Task: estimate the r²SCAN on r²SCAN+rVV10 geometries result for a surface Hf atom (bonded to 2 O and 5 F; 1.9 Å below the adsorbate-free surface's top heavy atom) beside intact adsorbed HfCl4 on a-HfO₂ (6.7 F/nm²) (adsorption density 0.84 nm⁻²) (remark: one small patch, and a learned potential made the glass; the surface is metastable, as it has a lower form; a bond of the surface opens).
Answer: ground-state q_Bader(Hf) 2.74 e and Bader charge on core-ionised Hf, counting the hole's positive charge 2.93 e